Calculated properties

The reaction Nb-O + H2 → Nb-H + H-O of one molecule with one Nb-O bond in non-crystalline Nb2O5 (in the pre-reactive complex for attack at Nb in 7-fold O coordination, at a typical 1.89 Å bond to a leaving O that links 2 Nb at an angle of 139°) was studied in r2SCAN+rVV10 (remark: a learned potential made the glass), where its Nb–O distance for the scissile bond (attacked to departing atom) equals 1.90 Å, its distance between the attacked Nb and the attacking H of the molecule equals 4.06 Å, its distance of the transferred hydrogen from the incoming molecule's attacking hydrogen equals 0.75 Å and its leaving O–transferred H separation equals 2.99 Å.